| compound | space group | case | functional | remark | result |
|---|---|---|---|---|---|
| an NbOI2-type monolayer of TiOI2 | - | relaxed from a polar start | HSE06 on r2SCAN+rVV10 geometries | not checked against measurements | in-plane P_2D 181 pC/m; Z_eff per metal atom over its polar displacement 8.4 e |
| bare Ru(0001) surface | - | loss peak (mostly the Si-H stretch of SiH bonded to three Ru) in the infrared difference spectrum (after less before, reacting groups only, field normal to the surface, 20 cm-1 line width) of the step SiH2* → SiH* + H* (earlier: SiH4 dissociates at its bond to H, then the fragment gives H to the face), slab model with a cell area of 1.0 nm² | r2SCAN+rVV10 | not checked against measurements; one H had left the Si atom beforehand, which the equation doesn't show; the product may have lower forms | equivalent single-line IR intensity of the bleach (peak-height basis, per cell) 40 km/mol |
| cubic yttrium oxide | Ia-3, no. 206 | Ge at the Y position adjacent to Si at the Y position, charge +1, spin 1/2, on the Y site with 6 O at a mean 2.28 Å and the Y site with 6 O at a mean 2.28 Å, about C1 symmetry, nucleus: Ge with 3 O at 1.82 to 1.89 Å, part of the defect and with the most spin | HSE06 hybrid DFT | this charge is never the stable one | N↑ − N↓ in the atom's Voronoi cell 0.499 electrons; PAW-sphere s spin population of the atom 0.218 electrons; p contribution to the site's PAW-sphere spin magnetisation 0.142 electrons; d-orbital spin population in the atom's PAW sphere 0.005 electrons |
| amorphous indium gallium zinc oxide with an atomic ratio of In:Ga:Zn = 3:2:1 | - | O atom (neighbours Ga at 1.92 Å (which has 3 O), In at 2.13 Å (6 O), In at 2.16 Å (5 O); 3.0 Å from the defect) at an O vacancy (charge 0; the missing O was bonded to 3 In and 1 Ga; nearest metals Ga at 1.4 Å, In at 1.8 Å, In at 2.3 Å, In at 2.9 Å and Ga at 3.7 Å), 1 eV line broadening, absolute energy scale set by the measured peak of ZnO | LAK with a full core hole on r2SCAN geometries | such values missed their lab check; a learned potential made the glass; the structure isn't a minimum in HSE06 | O K-edge XANES onset energy at σ = 0.25 Mb 531.52 eV; center of gravity of the O K-edge absorption from 528 to 548 eV 538.41 eV; E_peak (O K-edge XAS, peak 1 of 3) 533.3 eV; position of the 2nd of 3 oxygen K-edge absorption peaks 536.2 eV; O K-edge XAS peak energy E_peak (3rd of 3) 538.5 eV |
| amorphous gallium-zinc oxide (5:1 Ga:Zn) | - | O atom (bonded to 3 Ga and 1 Zn; 3.39 Å from the defect) at an O vacancy (charge 0; the missing O was bonded to 3 Ga; nearest metals Ga at 1.6 Å, Ga at 1.7 Å, Ga at 2.1 Å, Zn at 2.8 Å and Ga at 3.0 Å) | LAK on r2SCAN geometries | such values missed their lab check; a learned potential made the glass | electric quadrupole coupling constant C_Q of the O-17 nucleus 2.71 MHz |
| ZnF2(110) surface with one added formula unit of ZnF2 | - | reaction Zn(Me2amd)2* → Zn(Me2amd)2(g) (Me2amd = N,N'-dimethylacetamidinate) at the added Zn atom (originally bonded to 5 F), in-plane supercell area: 1.65 nm2 | HSE06-D3(BJ)//r2SCAN+rVV10 | not checked against measurements | ΔE_des of the etch product 2.89 eV |
| amorphous indium gallium zinc oxide with an atomic ratio of In:Ga:Zn = 1:4:1 | - | O atom (bonded to 1 In, 1 Ga and 2 Zn; 3.33 Å from the defect) at an O vacancy (charge 0; the missing O was bonded to 1 In, 1 Ga and 1 Zn; nearest metals In at 2.3 Å, Zn at 2.3 Å, Ga at 2.6 Å, Ga at 2.6 Å and Zn at 3.2 Å) | LAK on r2SCAN geometries | such values missed their lab check; a learned potential made the glass; it may ionize in a larger cell; includes a lasting rearrangement of the glass | electric quadrupole coupling constant C_Q of the O-17 nucleus 2.25 MHz |
| TaBr5 adsorbed on the Al-terminated Al3Ta(110) surface precovered with 17.2 Al atoms/nm² | - | periodic surface cell of 1.4 square nanometres | RPBE//rev-vdW-DF2 | the same calculation in rev-vdW-DF2 missed its lab check on clean surfaces | energy of adsorption (negative = exothermic) 0.11 eV; adsorption energy penalty vs. the clean surface (positive = weaker binding) 1.03 eV |
| pristine Rh(111) | - | surface Rh atom (bonded to 9 Rh, and to O of the adsorbate; 0.1 Å above the adsorbate-free surface's top heavy atom; one of 3 alike) beside intact adsorbed Ti(OMe)4, surface coverage 1.01 nm⁻² | PBEsol ΔSCF on r2SCAN+rVV10 geometries | its lab check passed, but had no case like this | Rh 3d5/2 core-level binding energy (CLBE, Fermi-level reference, aligned to one measured peak) 307.11 eV; Rh 3d5/2 CLS relative to the substrate component -0.11 eV |
| Sc_Ni defect 0.3 Å beneath the Ni/Si-terminated (111) surface of NiSi | - | c > a > b cell setting, Sc does not stay on the site when relaxed | rev-vdW-DF2 | a host atom moved far off its site | Sc height above the topmost atoms of the clean surface -0.15 Å; Sc offset from the lattice site 1.36 Å; Sc–Si NN distance 2.58 Å; Sc–Ni NN distance 2.86 Å; QTAIM charge of Sc 1.38 e; greatest distance moved by a host atom 1.28 Å |
| single interstitial Ni atom in a-Al3O3N | - | net charge +1, mean of the cells | r2SCAN+rVV10 on r2SCAN geometries | not checked against measurements; a learned potential made the glass; a lower path may be missing; the glass settles at the lowest site, which raises the barrier | effective migration barrier over 10 Å, measured from the lowest site 2.00 eV |
| gaseous SiH(OMe)2 | - | name: hydridodimethoxosilicon | binary-encounter-Bethe (BEB) theory on Hartree-Fock orbitals with an ωB97M-V threshold | this method missed its lab check | maximum total electron-impact ionization cross section 11.6 Å² |